DFT results

r2SCAN predicts that the Σ9 (771)/(-5-57)[1-10] asymmetric tilt grain boundary in rock-salt MgO (remark: from thin grains and few k-points, so it can be tenths of an eV off; the two grains' band edges are offset, which narrows the gap) has a highest occupied level relative to the bulk valence band maximum of 1.03 eV and a lowest unoccupied level relative to the bulk CBM of -1.16 eV.